DFT results

| Formula | Symmetry | System | Theory | Surface energy [J/m²] |
|---|---|---|---|---|
| Fe3Co4Ga | P4/mmm | (112) surface | r2SCAN | 2.51 |
| O48Pb15Sb8SnTm8 (110) | P1 | - | r2SCAN | 1.00 |